First-principles data

Crystal, Case, Functional, Remark, "Shift of the N 1s binding energy relative to N bonded to 2 C and Ta in gaseous Ta(NMe2)5, mean over 5 alike atoms [eV]"
hydroxylated (1̄11) face of monoclinic-phase HfO₂ bearing 2.3 terminal and 2.3 bridging OH groups per square nanometer, "N atom (in C6H19N3OTa; bonded to 2 C and Ta; accepting an H bond from O; one of 2 alike) of the adsorbed product of the step O-Ta(NMe2)4* + H2O → O-Ta(NMe2)3(OH)* + HNMe2 (earlier: Ta(NMe2)5 binds at O-H and loses NMe2 as HNMe2), adsorbed at an areal density of 0.76/nm²", HSE06 ΔSCF on r2SCAN+rVV10 geometries, not checked against measurements; the product may have lower forms, 0.22